macedonite (PTO) | LDA (remark: doubtful) | conduction-band effective mass: 0.66 m₀